{"compound": "O vacancy near the interface of a-Al2O3 on In2O3(001) in the bixbyite (Ia-3) structure", "system": "1.2 Å deep in the a-Al2O3 layer measured from interface 1, bonded to 2 Al and 1 In", "method": "HSE", "remark": "one site in one model; shallow levels aren't counted; a lower structure may be missing", "stable charge state across the band gap of bixbyite In2O3 [e]": 2}